{"compound": "Mn2CaP2", "space_group": "P-3m1", "system": "(11-20) surface plane, 7.5 Å thick", "method": "PBEsol", "magnetic moment per atom [μB/atom]": 0.83}
{"compound": "V2TaNbAs4Br4", "system": "sheet", "method": "HSE06", "magnetic moment per atom [μB/atom]": 0.33}
{"compound": "NiPd2Co", "space_group": "Pmmm", "system": "(110) surface plane, 4.3 Å thick", "method": "LDA", "magnetic moment per atom [μB/atom]": 0.80}
{"compound": "α′-FeCo", "method": "PBEsol", "magnetic moment per atom [μB/atom]": 2.25, "experimental value": "saturation moment per atom = 2.42 μB (ordered alloy)"}
{"compound": "Ni2FeMn", "space_group": "I-4m2", "system": "(100) surface plane, 3.6 Å thick", "method": "PBE", "magnetic moment per atom [μB/atom]": 2.11}
{"compound": "CrFe2Al", "space_group": "Fm-3m", "system": "(110) surface, 7.9 Å film", "method": "PBEsol", "remark": "doubtful", "magnetic moment per atom [μB/atom]": 0.23}
{"compound": "1T-VTe2", "system": "isolated sheet, 1L nanosheet", "method": "PBE+D3(BJ)", "magnetic moment per atom [μB/atom]": 0.25}
{"compound": "CsCl-type CeTe", "method": "PBEsol", "magnetic moment per atom [μB/atom]": 0.66}
{"compound": "CoMnLaGe", "space_group": "R3m", "method": "PW91", "magnetic moment per atom [μB/atom]": 0.64}
{"compound": "Ni4Pt", "space_group": "C2/m", "method": "r2SCAN", "remark": "doubtful: the cells may be in different spin or electronic states, so their differences needn't come from the stated change", "magnetic moment per atom [μB/atom]": 0.67}
{"compound": "CsVAs2Te7", "space_group": "C2", "method": "AM05", "magnetic moment per atom [μB/atom]": 0.18}
{"compound": "FeCoNi", "space_group": "Imm2", "system": "(010) surface, 7.0 Å film", "method": "LDA", "magnetic moment per atom [μB/atom]": 1.59}
{"compound": "VBiN2F2", "space_group": "Cmmm", "system": "(010) surface plane, 7.5 Å thick", "method": "LDA", "magnetic moment per atom [μB/atom]": 0.02}
{"compound": "CoCuO4", "space_group": "Cmmm", "system": "(100) surface, 6.0 Å film", "method": "PBEsol", "remark": "doubtful", "magnetic moment per atom [μB/atom]": 0.24}
{"compound": "Pd2Ni3", "space_group": "C2/m", "system": "(100) surface, 11.0 Å film", "method": "PBEsol", "magnetic moment per atom [μB/atom]": 0.56}
{"compound": "MnIr", "space_group": "P4/mmm", "method": "BLYP", "magnetic moment per atom [μB/atom]": 0.52}